Simulation summary

At the HSE06-D3(BJ)//r2SCAN+rVV10 level, the etch step (*Ge)SiH2Cl + HCl(g) → *GeH + SiH2Cl2(g) (HCl breaking the last Si-Ge back bond) on Ge(111) surface with each topmost Ge atom bonded to one H atom (1.25 nm² surface cell) (remark: not checked against measurements) shows a binding energy of the reactant to the surface (negative if bound) of -0.25 eV, a ΣE(isolated products) − ΣE(isolated reactants) of -0.29 eV, a reaction energy from separated reactants to adsorbed products of -0.63 eV and a desorption energy of the gas-phase product of 0.34 eV.

At the rev-vdW-DF2 level, the sublimation 1/2 Hf2(C7H17N2O)2(OiPr)6(s) → HfC16H38N2O4(g) (C7H17N2O has SMILES CN(C)CC([O-])CN(C)C) (hypothetical molecular crystal built by substitution in the Zr analogue's structure, C2/c, 4 f.u. in the primitive cell, crystallographic disorder replaced by an ordered arrangement) (remark: this method missed its lab check on differences between like compounds; this functional's sublimation energies depend on the pseudopotentials) shows an electronic sublimation energy (no vibrational corrections) of 176.9 kJ/mol and an enthalpy of sublimation at 298 K, estimated as the static sublimation energy minus 2RT of 171.9 kJ/mol.

At the rev-vdW-DF2 level, vanadium on Zr's site in free-standing monolayer ZrNCl (β) shows a q at E_F = E_VBM + E_g/2 of 1 e.

According to r2SCAN+rVV10, the band of the bend of OH bonded to Ga and In (mixed with the Ga-O stretch of OH bonded to Ga and In; the lower in wavenumber of 2 such; one mode per cell) at the reacting site after the step O-MoO2Cl* + H2O → O-MoO2(OH)* + HCl (earlier: MoO2Cl2 binds at O-H and loses Cl as HCl) on amorphous InGaZnO4 with 6.9 OH per nm² (1.2 nm² cell) (remark: one small patch, and a learned potential made the glass; the product may have lower forms) has a proportion of the band due to the named motion of 80 %.

According to ωB97M-V//ωB97X-D3(BJ), the gas-phase dissociative electron attachment e⁻ + GaCl2(NiPr2) → GaCl(NiPr2)⁻ + Cl (remark: not checked against measurements) has a thermochemical threshold at 0 K of 2.05 eV.

According to HSE, the (Zr_Si–Na_i) defect complex in α-quartz silicon dioxide [P3_221] (charge 0, spin 1/2, about C1 symmetry, nucleus: Na with 6 O at 2.14 to 2.47 Å, part of the defect, 3.16 Å from the atom with the most spin) (remark: this charge is never the stable one; the isotropic part lacks core polarization) has a smallest-magnitude principal value of the ²³Na hyperfine tensor of 9.35 MHz, a principal ²³Na hyperfine coupling constant (intermediate in magnitude) of 9.61 MHz and a principal component of the sodium-23 hyperfine interaction with the greatest magnitude of 11.2 MHz.

According to rev-vdW-DF2, the reaction SiH3CH3* → SiH2CH3* + H* on Si-terminated tetragonal WSi2(112) precovered with 12.9 O per nm² (1.24 nm² cell) (remark: not checked against measurements; the surface itself rearranges; may include a further rebuilding of the surface) has a reaction energy with each species adsorbed separately of -0.14 eV.

At the PBEsol at r2SCAN's lattice level, the (C_O–W_Hf) defect complex in hafnium zirconate [Pc] (orthorhombic (polar), (001) planes occupied alternately by Hf and Zr, defect charge -2, O site with CN = 4, C1 local symmetry) shows a d(C–W) at the defect of 1.876 Å.

According to r²SCAN, the (Al_Y–Ca_Y) defect complex in bixbyite yttrium(III) oxide (charge state -1, at the Y site coordinated by 6 O at 2.25–2.33 Å) has a Q_O (Bader, single atom at r = 3.7 Å from the defect centre) of -1.43 e, a Q_O (Bader, single atom at r = 3.8 Å from the defect centre) of -1.58 e, a Q_O (Bader, single atom at r = 4.0 Å from the defect centre) of -1.47 e, a Q_Y (Bader, single atom at r = 4.0 Å from the defect centre) of 2.19 e, a Q_O (Bader, single atom at r = 4.3 Å from the defect centre) of -1.46 e and a Q_Y (Bader, single atom at r = 4.9 Å from the defect centre) of 2.21 e.

According to RPBE on rescaled r2SCAN geometries, a free-standing 2.99 nm thick (0001) film of Ru [P63/mmc] (14 atomic layers, with 7.9 F atoms/nm² adsorbed in an ordered layer on the top face) (remark: this method missed its lab check on elements' work functions) has a (Φ_top + Φ_bottom)/2 of 5.50 eV.

According to r2SCAN+rVV10, the etch step SF4(g) → F (on 3 Mo) + SF3 (near the surface, with no covalent bond to it) (SF4 breaking its S-F bond) on monolayer MoS2, with one top S in 16 missing (1.40 nm² cell) (remark: its k-points omit Γ, so the gap may be too wide) has a calculated gap between the highest occupied and lowest unoccupied levels of the thin slab before reaction, including surface states of 1.22 eV and a calculated energy gap E_g of the thin slab with its surface states at the transition state of 0.78 eV.

At the transition-state theory on RPBE with r2SCAN+rVV10's prefactor level, a single W adatom on Cu(100) with Ni in a quarter of its top layer (remark: not checked against measurements; functionals disagree on its spin; the added element's arrangement is assumed) shows a hopping rate per path in the easiest direction at 25 °C of 3e-09 s⁻¹, a hopping rate per path in the easiest direction at 100 °C of 5.2e-05 s⁻¹, a hopping rate per path in the easiest direction at 250 °C of 3.6 s⁻¹ and a hopping rate per path in the easiest direction at 400 °C of 1700 s⁻¹.

According to r2SCAN+rVV10, a free-standing (010) slab of polar orthorhombic (Pca21) HfO2 with 6 cation layers (polar axis ∥ c, 2 O removed and 2 NH put in instead at each surface of a 26 Å² cell) (remark: not checked against measurements; the bare film is only metastable; sensitive to the arrangement of H) has a ΔIP vs. bare film (bulk VBM reference, mean of both surfaces) of -1.62 eV.

At the rev-vdW-DF2//r2SCAN+rVV10 level, the etch step (*N)3SiF + H(g) → (*N)2SiHF + *N• (H• breaking the Si-N back bond, from the Si side) on amorphous Si3N4 surface bearing 4.3 fluorine atoms and 4.3 NH groups per square nanometer (reactive Si starting with F, N, N, N neighbours at 1.58, 1.73, 1.77, 1.80 Å, losing its 1.80 Å bond, 1.16 nm² simulation cell) (remark: not checked against measurements; one patch of a glass that a learned potential made; one site of one small amorphous model; the surface is metastable, as it has a lower form) shows a binding energy of the reactant to the surface (negative if bound) of -0.27 eV.

According to HSE06 on r2SCAN geometries, an O atom (bonded to 1 In and 2 Ga; 3.54 Å from the defect) at an O vacancy with one H 2.4 Å away (charge -1; as H on metal; the missing O was bonded to 1 In, 1 Ga and 2 Zn; the metals nearest to the vacant site are In at 1.7 Å, In at 1.9 Å, Ga at 2.5 Å, In at 2.5 Å and In at 3.4 Å) in amorphous 3:2:1 indium-gallium-zinc oxide (remark: such values missed their lab check; a learned potential made the glass; it may ionize in a larger cell; metals trap two of the electrons, and in HSE06 such forms are almost never as stable as charge +1) has a ¹⁷O quadrupolar coupling constant C_Q of 5.66 MHz.

At the HSE06 on r2SCAN geometries level, an O atom (of a hydroxyl; neighbours Zn at 2.05 Å (which has 4 O), In at 2.16 Å (5 O), In at 2.51 Å (6 O); H at 0.988 Å; 0.99 Å from the defect) at two interstitial H from a split H2 (charge 0; as one H on metal and a hydroxyl; the metals nearest to either H are Zn at 1.7 Å, Zn at 1.8 Å, Zn at 2.2 Å, In at 2.6 Å and In at 2.8 Å) in amorphous In-Ga-Zn oxide (In:Ga:Zn = 2:1:3) (remark: such values missed their lab check; a learned potential made the glass) shows a ¹⁷O quadrupolar coupling constant C_Q of -4.54 MHz and an EFG asymmetry parameter η of 0.42.

At the G0W0@ωB97X-D3(BJ)//ωB97X-D3(BJ) level, gaseous Co(acac)(C2H4) (name: (acetylacetonato)(ethylene)cobalt) (remark: not checked against measurements) shows a binding energy of the occupied level numbered 13 from the HOMO, degenerate sets counted once of 10.6 eV, a binding energy of the occupied level numbered 14 from the HOMO, degenerate sets counted once of 10.7 eV, a binding energy of the occupied level numbered 15 from the HOMO, degenerate sets counted once of 11.3 eV, a binding energy of the occupied level numbered 16 from the HOMO, degenerate sets counted once of 11.5 eV, a binding energy of the occupied level numbered 17 from the HOMO, degenerate sets counted once of 12.3 eV and a binding energy of the occupied level numbered 18 from the HOMO, degenerate sets counted once of 12.4 eV.

At the HSE06-D3(BJ)//r2SCAN+rVV10 level, the reaction Zr* + F* + Hacnac(g) → Zr(acnac)* + HF(g) (acnac = 4-iminopent-2-en-2-olate) at a top Zr atom (originally bonded to 6 F) on (100) crystal plane of beta-phase ZrF4, as a surface (1.54 nm² surface cell) (remark: not checked against measurements) shows a reaction energy of the ligand's uptake of -1.03 eV.

At the HSE06 ΔSCF on r2SCAN geometries level, an O atom (neighbours Ga at 1.91 Å (which has 3 O), Zn at 1.94 Å (4 O), Zn at 2.11 Å (4 O), Zn at 2.13 Å (4 O); 2.37 Å from the defect) at an O vacancy (charge 0; the missing O was bonded to 2 Ga and 1 Zn; nearest metals Ga at 1.4 Å, Ga at 1.5 Å, Zn at 2.1 Å, Zn at 3.1 Å and Ga at 3.1 Å) in amorphous gallium-zinc oxide (2:1 Ga:Zn) (remark: not checked against measurements; a learned potential made the glass) shows an O 1s binding energy relative to the average for oxygen in the defect-free film of -0.11 eV.

At the rev-vdW-DF2//r2SCAN+rVV10 level, the reaction O-ZrCl3* + H2O → O-ZrCl2(OH)* + HCl (co-reactant's ligand exchange; following O-H* + ZrCl4 → O-ZrCl3* + HCl; the grafted Zr is bonded to one O and two OH of the surface) on hydroxylated hexagonal-phase La2O3 (0001) (OH coverage = 10.0 nm⁻²) (1.20 nm² surface cell) (remark: not checked against measurements) shows a binding energy before reaction (negative if bound) of -0.88 eV, an energy change on going from the separated reactants to the separated products of 0.57 eV, a reaction energy from separated reactants to adsorbed products, before desorption of 0.04 eV and an E_des of the gaseous product of 0.54 eV.

According to RPBE on rescaled rev-vdW-DF2 geometries, an interstitial C atom just below the stepped (211) surface of rhodium (C coverage of 1.4 atoms/nm², most favorable site 2.15 to 4.3 Å beneath the surface) (remark: the same calculation in rev-vdW-DF2 missed its lab check on pure metals) has an E_abs(C) relative to gas-phase CH4 minus 2 H2 (negative = energetically favorable) of 2.30 eV and a ΔE relative to on-surface C of 1.07 eV.

At the HISS + transition-state theory with a kT/h prefactor level, a dangling bond of Ge3≡Ge• type near the Ge(001)/GeO2 interface (0.9 Å into the Ge from interface 1, total charge 0, reaction: among the atoms of Ge• + NH3, a step that breaks Ge-Ge and N-H and forms Ge-H and Ge-N) (remark: one path at one site in one model; a more direct path may be much lower; an end point may not be fully relaxed; may include a change elsewhere in the stack; more than one step, with one saddle converged; not checked against measurements) shows a decadic logarithm of the forward rate constant in 1/s, corrected for zero-point energy, at 125 °C of -13.1 and a decadic logarithm of the forward rate constant in 1/s, corrected for zero-point energy, at 400 °C of -2.3.

According to rev-vdW-DF2, CoCp(CO)2 adsorbed on Si-terminated CoSi2(111) precovered with 8.1 Cl per nm² (surface cell area 1.49 nm²) (remark: the surface itself rearranges) has a total net Bader charge summed over the adsorbate atoms of 0.20 e, an adsorption-induced work function change of -0.84 eV and a highest unscaled harmonic adsorbate frequency ω_max of 3165 1/cm.

At the DD-PBE0 on HSE06 geometries level, Cr on Ti's site in rutile TiO2 [P42/mnm] (charge +1, spin 1/2, about C1 symmetry, nucleus: Ti with 6 O at 1.90 to 2.01 Å, 2.94 Å from the atom with the most spin) (remark: hardly checked against measurements for such a metal) shows an isotropic part of the ⁴⁷Ti hyperfine tensor of -8.62 MHz and a ⁴⁷Ti anisotropic hyperfine coupling b (A∥ = a + 2b) of -0.61 MHz.

At the rev-vdW-DF2 level, the reaction Al(CH3)2* + ZrBr4* → Al(CH3)2Br* + ZrBr3* on Al-terminated D023-ZrAl3(110) (remark: this method missed its lab check) shows an activation energy E_a (reference: reactants adsorbed separately) of 0.62 eV.

At the HSE06+D3(BJ) level, an extra hydrogen atom in an interstitial position near the boundary between SiO2 (amorphous) and MoS2 (monolayer) (0.4 Å into the monolayer MoS2 from interface 2, bonded to 1 O at charge +1, bonded to 1 S at charge -1, Fermi level at the VBM of monolayer MoS2, against H2 molecules) (remark: one site in one model; not converged with the cell's size; not checked against measurements) shows a formation energy, charge state -1 of 3.24 eV.

According to optB88-vdW//rev-vdW-DF2, the reaction SiCl4* → SiCl3* + Cl* on Si-terminated tetragonal MoSi2(112) precovered with 1.8 C6H6 per nm² (surface cell area 1.65 nm²) (remark: the same calculation in rev-vdW-DF2 missed its lab check on clean surfaces' barriers) has a reaction barrier measured from the adsorbed reactant of 0.66 eV and a transition-state energy referenced to the vapor-phase reactant of -0.06 eV.

According to GGA-PBEsol, a random distribution of F on the Si sublattice of titanium monosilicide [Pnma] (Si-site fraction 12%, overall site fraction 6.2/100) (remark: many defects may have changed form on relaxing) has a shortest F–F distance of 2.37 Å, a shortest F–Si distance of 2.71 Å, a shortest F–Ti distance of 1.94 Å, a shortest Si–Si distance of 2.34 Å, a shortest Si–Ti distance of 2.45 Å and a shortest Ti–Ti distance of 2.90 Å.

According to r2SCAN+rVV10, an m-ZrO2 (-111) slab in vacuum (P21/c, 6 cation layers) (bare 2×1 supercell of 89 Å² with 1 Si substituting for Zr, dopants in the surface cation layer) (remark: not checked against measurements; the k-mesh can miss a band edge) has an IE (dopant-side face) of 7.24 eV, an ionisation potential of the surface furthest from the dopants of 6.84 eV, an electron affinity of the surface near the dopants of 3.34 eV, an electron affinity (E_vac − E_C), far face of 2.94 eV and a calculated electronic band gap (counting any surface states) of 3.90 eV.

At the ωB97M-V/C-PCM//B3LYP-D4 level, NH3-assisted hydrolysis of the Si–N bond in the SiCN cluster model Si(CH3)(OH)2-NHSiH3 in aqueous solution (associative pathway, 3 additional explicit waters, etchant concentration 1 mol/L) (remark: this method missed its lab check; ωB97M-V's Si-N barriers are far below those from measured etch rates) shows a Gibbs free energy barrier at 25 °C (largest rise from the reactants or any preceding minimum) of 85.2 kJ/mol and a log10(k_Eyring/s⁻¹) per bond at 25 °C with 1 mol/L etchant of -2.1.

According to DD-PBE0 on HSE06 geometries, the point defect Nb_Mg in magnesia (charge +2, spin 1/2, about D4h symmetry, nucleus: O with 6 Mg at 2.05 to 2.12 Å, 4.7 Å from the atom with the most spin, mean of 8 alike) has an isotropic hyperfine parameter a for ¹⁷O of -0.63 MHz, an anisotropic ¹⁷O hyperfine coupling constant b (A∥ = a + 2b) of -0.23 MHz, an e²qQ/h for ¹⁷O of -0.08 MHz and a local spin population from Voronoi analysis of 0.001 electrons.

At the DD-PBE0 on HSE06 geometries level, the (B_C–Be_C) defect complex in cubic diamond (carbon) (charge 0, spin 1/2, about Cs symmetry, nucleus: C with 4 C at 1.50 to 1.55 Å, 1.5 Å from the atom with the most spin, mean of 2 alike) (remark: probably depends on the cell's size) shows an isotropic ¹³C hyperfine coupling constant of -6.33 MHz, a ¹³C anisotropic hyperfine parameter b (A∥ = a + 2b) of 2.75 MHz and a local spin population from Voronoi analysis of 0.013 electrons.